DFT results

PBEsol gives pseudobrookite Fe2TiO5 ((100) in-plane biaxial strain of +3%, no out-of-plane cell relaxation) a net spin moment of 0.00 μ_B/atom.